First-principles data

- the aqueous cleavage of the Si-N bond of Si(NH2)F2-N(SiH3)2 (a cluster model of silicon nitride) by water (helped by H3PO4), 3 further explicit waters, etchant at 1 mol/L, associative path: LC-ωPBE-D3(BJ)/SMD//B3LYP-D4 (remark: this method missed its lab check; probably overstates the barrier, as another protonated group would leave first; ωB97M-V's Si-N barriers are far below those from measured etch rates) Gibbs free energy barrier at 25 °C (largest rise from the reactants or any preceding minimum, including off-path minima) 71.3 kJ/mol, log10(k_Eyring/s⁻¹) per bond at 25 °C with 1 mol/L etchant 0.3
- (111)-cut slab of r-phase (R3) HfO2 with 5 cationic layers and vacuum on both sides, indexed on a 5.1 × 5.1 × 5.1 Å cell, with 1 × (F⁻ added on the positive face and O replaced by F on the negative face) per 44 Å² cell: one-shot HSE06 on r2SCAN+rVV10 orbitals and geometries (remark: not checked against measurements) parent-crystal ΔE vs. bulk monoclinic (P21/c) 211.0 meV per cation
- gas-phase reaction BCl2Br → BClBr + Cl: a collision-limit estimate on PBE0-D3(BJ) (remark: not checked against measurements) log10(k∞,max/s⁻¹) at 200 °C -36.3, log10(k∞,max/s⁻¹) at 300 °C -27.0, log10(k∞,max/s⁻¹) at 400 °C -20.4
- one Ga atom on a free-standing octahedral (1T) HfSe2 monolayer missing one Se atom from its upper face: rev-vdW-DF2 on r2SCAN+rVV10 geometries (remark: not checked against measurements; assumes that the spin changes freely) penetration barrier from above, relative to the landing site 2.14 eV, out-of-plane diffusion barrier across the sheet from the bottom side, from the landing site 2.04 eV
- rutile TiO2, (111) film strained 25% of the way to the lattice of SnO2, space group C2/c, the ideal rutile cell's axes a ≤ b, single domain at 0 K and fixed strain: LDA (remark: the same calculation in r2SCAN+rVV10 missed its lab check; its symmetry isn't settled; undoped rutile TiO2 comes out much too soft) large-signal εr (E ⊥ film plane, ±1 MV/cm) 261, field-induced polarization perpendicular to the film at 1 MV/cm 23.00 μC cm⁻², stored energy density U (E = 1 MV/cm, out of plane) 9.30 J/cm³
- Si-doped polar orthorhombic (Pca2_1) Hf0.5Zr0.5O2 with Si on 3.12% of the cation sites and uncompensated vacancies on 1.56% of the O sites, stress-free, one quasi-random Zr16Hf15SiO63 cell, uniform polarization reversal through the tetragonal structure: LDA (remark: not checked against measurements) switching barrier Eb 39.6 meV per formula unit, total energy change on polarization reversal with the dopant configuration frozen 15.3 meV per formula unit, ½ΔP on switching, c-axis component 52.5 μC cm⁻²
- β-Si3N4 in P6_3/m, #176, O_i center, charge +1, C1 symmetry: PBEsol at r2SCAN's lattice O–N bond length at the defect 1.331 Å
- InGaZnO4 (amorphous), Zn atom (with a share of the trapped electrons; neighbours O at 1.97 and 2.07 Å; H at 2.02 Å; nearest metal In at 2.75 Å; 1.91 Å from the defect) at an O vacancy holding one H (charge -1; as H on metal; the missing O was bonded to 1 Ga and 2 Zn; nearest metals Ga at 1.7 Å, Zn at 1.9 Å, Zn at 2.1 Å, Ga at 3.2 Å and Ga at 3.6 Å): r2SCAN ΔSCF (remark: not checked against measurements; a learned potential made the glass; it may ionize in a larger cell; metals trap two of the electrons, and in HSE06 such forms are almost never as stable as charge +1; without the cell's charged background, about 0.2 eV higher per unit of positive charge) Zn 2p XPS binding energy shift vs. the mean over Zn atoms in the defect-free film 0.17 eV
- N_O in amorphous In-Ga oxide (In:Ga = 2:1), at an O site originally bonded to Ga at 1.90 Å, In at 2.03 Å, In at 2.18 Å: HSE06 (relaxed in HSE06) (remark: a learned potential made the glass; not checked against measurements, and a related check on crystals missed; one site in one model) reaction energy Er for occupying the vacant O site from ½N2 (charge state going from 0 to -1, electron chemical potential at the CBM, negative if downhill) 1.54 eV, reaction energy Er for occupying the vacant O site from ½N2 (charge state going from +2 to -1, electron chemical potential at the CBM, negative if downhill) 1.87 eV
- 4H hexagonal GdAlO3, stress-free, space group P31c: r2SCAN+rVV10 (remark: not checked against measurements; the 4H hexagonal cell's phonons weren't tested) mean bond distance around Gd 2.368 Å, CN_eff(Gd) 6.3, mean bond distance around Al 1.887 Å, CN_eff(Al) 5.9
- 5-layer stack of BN in Ab Bc Ca Bc Ca stacking, sites lettered from the bottom, anions in capitals: HSE06 on r2SCAN+rVV10 geometries (remark: not checked against measurements) V_2 − V_1 (mean electrostatic potential at each layer's atoms, layers numbered from the bottom) 133.7 mV, V_3 − V_2 (mean electrostatic potential at each layer's atoms, layers numbered from the bottom) 114.9 mV, V_4 − V_3 (mean electrostatic potential at each layer's atoms, layers numbered from the bottom) -111.6 mV, V_5 − V_4 (mean electrostatic potential at each layer's atoms, layers numbered from the bottom) 88.1 mV
- rutile TiO2, stress-free, space group P42/mnm, the ideal rutile cell's axes a ≤ b: r2SCAN+rVV10 unit-cell edge length a 4.584 Å, unit cell parameter b 4.584 Å, cell parameter along the c axis 2.951 Å, volume per f.u. 31.00 Å^3
- Ru(0001), with a quarter layer of O in hcp hollows (2×2), C atom (bonded to 3 H and C; one of 2 alike) of intact adsorbed 3-hexyne, coverage 0.99 per nm²: r2SCAN ΔSCF on r2SCAN+rVV10 geometries (remark: its lab check passed, but had no case like this) C 1s core-electron binding energy (CEBE) from EF on a scale anchored to one measured line 284.36 eV
- gaseous Ru(CO)3(thf), name: tricarbonyl(tetrahydrofuran)ruthenium: ωB97M-V//ωB97X-D3(BJ) Ru 4d component of the MO hosting the attached electron after geometry relaxation of the anion 38 %, C 2p component of the MO hosting the attached electron after geometry relaxation of the anion 27 %, C 2s component of the MO hosting the attached electron after geometry relaxation of the anion 12 %, O 2p component of the MO hosting the attached electron after geometry relaxation of the anion 12 %, excess-electron orbital weight outside the occupied free-atom shells (relaxed anion) 9 %, r_rms (added-electron orbital, anion at its optimized geometry) 1.9 Å
- gaseous tetrakis(dimethylamido)tin (Sn(NMe2)4), C atom (bonded to 3 H and N; one of 8 alike), isolated molecule: PBEsol ΔSCF on r2SCAN+rVV10 geometries carbon 1s ionisation energy referred to the vacuum level and calibrated against one measured line 290.94 eV, C 1s chemical shift referenced to the carbon atom bonded to 4 H in the free CH4 molecule 0.10 eV
- C–Tc pair (neutral atoms, isolated), lowest electronic state found: scalar-relativistic r2SCAN ε_HOMO(R = 0.45 Å) -3.49 eV, ε_HOMO(R = 0.5 Å) -3.42 eV, ε_HOMO(R = 0.6 Å) -3.43 eV, ε_HOMO(R = 0.7 Å) -3.52 eV, ε_HOMO(R = 0.8 Å) -2.78 eV, ε_HOMO(R = 0.9 Å) -3.19 eV
- amorphous HfO2 on monolayer WS2, O atom (bonded to 3 Hf at 2.05 to 2.29 Å; 6.3 Å into the amorphous HfO2 from the interface) in a stack: PBEsol ΔSCF on HSE06+D3(BJ) geometries (remark: atoms' shifts narrowly missed their lab check; one small model of the interface) O 1s CLS vs. mean BE inside a-HfO2 -0.30 eV, O 1s XPS shift (initial-state part, referenced to the average peak position inside the amorphous HfO2 film) -0.18 eV, final-state contribution to the O 1s core-level shift relative to the mean line inside the amorphous HfO2 -0.12 eV
- an isolated pair of neutral Zn and Pd atoms, lowest electronic state found, spin-unrestricted: scalar-relativistic LDA (remark: unlike r2SCAN's) net number of unpaired electrons at 0.3 Å 2
- amorphous SiO2 with an OH coverage of 4.1 nm⁻², etch step (*O)2SiF(OH) + HF(g) → (*O)2SiF2 + H2O(g) (HF replacing OH), at a site where one Si atom starts bonded to F at 1.59, O at 1.59, O at 1.61, O at 1.63 Å, 1.45 nm² cell: ωB97M-V//r2SCAN+rVV10 (remark: r2SCAN+rVV10 missed its lab check on barriers; one patch of a glass that a learned potential made; one site of one small amorphous model; the reference surface relaxed to a lower form; the surface is metastable, as it has a lower form) intrinsic barrier from the adsorbed state 0.98 eV, relative energy of the transition state, with the separated reactants as zero 0.51 eV, Ea,rev (from an intermediate) 1.16 eV
- ZnO (hexagonal, P63mc) with 6.25% H occupancy on the O site (2.6×10²¹ cm⁻³), periodic array of neutral dopants, at the undoped r2SCAN lattice, site symmetry 3m, no spin-orbit coupling: TASK on r2SCAN geometries (remark: not checked against measurements; another form is close in energy, and other methods may prefer it) EF − EC (undoped host with the same number of electrons in jellium) 1.741 eV
- gas-phase dissociation MoPhF5 → MoPhF4 + F: PBE0-D3(BJ)//ωB97X-D3(BJ) (remark: not checked against measurements) ΔE_diss(0 K) 2.92 eV
- gaseous ReO2H, name: hydridodioxorhenium: binary-encounter-Bethe (BEB) theory on Hartree-Fock orbitals with an ωB97M-V threshold (remark: not checked against measurements; its ionization threshold is unsure; Hartree-Fock's electronic state may differ from DFT's; a ground state's spin is unsure) total electron-impact ionization cross section at 100 eV 6.92 Å², total electron-impact ionization cross section at 200 eV 5.93 Å², total electron-impact ionization cross section at 500 eV 3.71 Å², total electron-impact ionization cross section at 1000 eV 2.31 Å²
- AlN in P63mc, recoiling N atom, wurtzite structure, bonded to 4 Al, 192-atom cell at 0 K, kicked along [-0.79 -0.21 1 -0.34], 40° from pointing at a bonded neighbour, on a line that passes 1.2 Å from the Al atom 1.5 Å ahead: r2SCAN molecular dynamics (remark: not checked against measurements) total formation energy of the relaxed defects left by a recoil of 29.7 eV 9.41 eV
- MoSi2 growth on Si-terminated h-MoSi2(10-11) by thermal ALD with sequential MoO2Cl2 and SiH4 pulses, doses: 10 Pa for 2 s then 100 Pa for 10 s, with 5 s purges: a mean-field microkinetic model on r2SCAN+rVV10//rev-vdW-DF2 (worse than guessing on published processes) (remark: this model missed its lab check; some by-products' volatility is assumed; saturation is unsure, as dense layers rebuild the surface; no growth of MoSi2, with solid SiO2 favoured; that may be false, as this functional puts deposition too far uphill) net areal density of Mo atoms added per cycle at 100 °C 0.00 atoms/nm², net areal density of Si atoms added per cycle at 100 °C 0.00 atoms/nm², net areal density of Mo atoms added per cycle at 300 °C 0.00 atoms/nm², net areal density of Si atoms added per cycle at 300 °C 0.00 atoms/nm², net areal density of Mo atoms added per cycle at 400 °C 0.00 atoms/nm², net areal density of Si atoms added per cycle at 400 °C 0.00 atoms/nm²